Formula & Case & Functional & Remark & Result \\
\hline
amorphous In-Ga-Zn oxide (In:Ga:Zn = 2:1:1) & In atom (bonded to 6 O at 2.14 to 2.26 Å) (the lower in coupling of 2 such), defect-free, quenched sample 3 & r²SCAN & such values missed their lab check, which had only other elements; a learned potential made the glass & ¹¹⁵In C_Q -131 MHz; quadrupole asymmetry parameter η 0.88 \\
(-111) facet of monoclinic HfO$_{2}$ bearing 2.3 terminal and 2.3 bridging hydroxyl (OH) groups per square nanometer & HfCl4 adsorbed, slab cell with a surface area of 1.31 nm² & r²SCAN+rVV10 & - & shortest distance from the molecule's Hf to the surface's O 2.08 Å; shortest distance from the molecule's Cl to the surface's Hf 2.58 Å; shortest distance from the molecule's Cl to the surface's H 2.01 Å; maximum adsorption-induced Hf–Cl bond stretching in the molecule 11 %; net charge of the adsorbed molecule by Bader charge analysis -0.10 e \\